First-principles data

Calculations on Cu₅Ag₄ (P3m1, No. 156) with vdW-DF-cx yield a ΔH_f of 0.11 eV per atom.
With SCAN, we obtain for AlCuPtRu (Pmmm, No. 47) a mean density of states in a window of roughly ±0.4 eV centred on E_F of 0.704 states/eV per atom.
Calculations on a neutral Zn antisite on the Rh site in Zn₇Rh (Fm-3m, No. 225) (32 atoms per supercell) with WC yield a mean density of states in a window of roughly ±0.4 eV centred on E_F of 0.276 states/eV per atom.
With r2SCAN+rVV10, we obtain for a neutral Sc antisite on the In site in In₃Sc₁₀Te₃ (P-62m, No. 189) (32-atom supercell, elemental reference states) a defect formation energy of 2.44 eV.
Calculations on a (110) film of ZrNi2Ga (about 8 Å thick, with Ge for the outermost Ga) with r2SCAN yield an E_vac − E_F of 3.74 eV.
With MACE-MPA-0+D3(BJ) (machine-learned potential), we obtain for CsZnAgS2 (Cmme) a θ_D from elastic constants of 168.4 K.
With r2SCAN, we obtain for a Cu atom occupying a Pt lattice site in GaNiPtRh (F-43m, No. 216) (1 in every 8 substituted) a mean density of states in a window of roughly ±0.4 eV centred on E_F of 0.658 states/eV per atom, a spin polarisation in the vicinity of the Fermi level of -56.49 %, a total spin magnetic moment of the cell of 8.467 μB and a maximum local spin moment of 0.900 μB.
Calculations on the (010) face of FrHPo (Amm2, No. 38) (12.5 Å thick film) with SCAN yield a calculated band gap E_g of 0.00 eV.
Calculations on the (100) face of AlRu₂P (Cmcm, No. 63) (4.6 Å thick film) with SOGGA (remark: doubtful: it includes the strain energy of another functional's geometry) yield a surface energy σ of 2.62 J/m^2.
Calculations on the (100) face of Ru₂LaGe₂ (I4/mmm, No. 139) (4.3 Å thick film) with HSE06 yield a calculated band gap E_g of 0.00 eV.
Calculations on ZrHfSi₂O₈ (I-4, No. 82) with PBEsol yield a ΔH_f of -3.24 eV per atom.
Calculations on a Ge atom occupying a Mg lattice site in VMgO₃ (Cmcm, No. 63) (1 in every 8 substituted) with HSE06 (remark: doubtful: it includes the strain energy of another functional's geometry) yield a substitutional energy of 4.87 eV.